DFT results

Ti at the Ru(0001)/TiN(111) coincidence interface with N-terminated TiN, area per solute 1.01 nm², supercell with 16:13 surface cells, rotation angle 13.9°, in-plane strains in TiN of 0.3% and 0.3% by r2SCAN (remark: not checked against measurements; an idealized interface, with no sites tried inside the TiN) → segregation energy from a substitutional site in bulk Ru (negative if bound) (most stable site) -2.16 eV
Co at the coincidence interface between Ru(0001) and β-Si3N4(0001), solute replacing the most compressed Ru atom, one per 1.58 nm², 25:3 surface-cell coincidence, 30° rotation, strain on Si3N4 2.6% and 2.6% by r2SCAN (remark: not checked against measurements; an idealized interface, with no sites tried inside the Si3N4) → segregation energy from a substitutional site in bulk Ru (negative if bound) -0.35 eV
Ti atom at the [1-210]-axis symmetric tilt grain boundary on the (10-13) plane of hcp Ru, segregation site: most open Ru, boundary area per solute atom = 0.67 nm² by r2SCAN (remark: this method missed its lab check) → segregation energy from a substitutional site in bulk Ru (negative if bound) -0.43 eV
Co impurity at the Ru(0001)/Ti(0001) CSL interface, 1.01 nm² of interface per solute atom, supercell with 16:13 surface cells, rotation angle 13.9°, in-plane strains in Ti of 2.2% and 2.2% by RPBE (remark: not checked against measurements; an idealized interface, with no sites tried inside the Ti) → segregation energy from a substitutional site in bulk Ru (negative if bound) (most stable site) -0.50 eV
S at the coincidence interface of Ru(0001) with Al-terminated α-Al2O3(0001), solute at an Ru site, 1.0 Å from the interface plane, 0.76 nm² of interface per solute atom, matching 3:1 surface unit cells, rotated 30°, Al2O3 at -1.6% and -1.6% strain by r2SCAN (remark: not checked against measurements; an idealized interface, with no sites tried inside the Al2O3; the cell's two interfaces act on each other across the thin layer; a lower structure may exist) → segregation energy from a substitutional site in bulk Ru (negative if bound) -1.72 eV
Zn-segregated Ru(0001)/3C-SiC(111) coincidence interface, Si-terminated, area per solute 0.76 nm², supercell with 4:3 surface cells, rotation angle 30°, in-plane strains in SiC of 1.4% and 1.4% by r2SCAN (remark: not checked against measurements; an idealized interface, with no sites tried inside the SiC) → segregation energy from a substitutional site in bulk Ru (negative if bound) (most stable site) -0.73 eV
Mn at the coincidence interface of Ru(0001) with Ta-terminated WC-type TaN(0001), one solute atom per 1.01 nm², matched at 16:13 surface cells, rotated by 13.9°, TaN strained by 2.2% and 2.2% by r2SCAN (remark: not checked against measurements; an idealized interface, with no sites tried inside the TaN) → segregation energy from a substitutional site in bulk Ru (negative if bound) (most stable site) -0.12 eV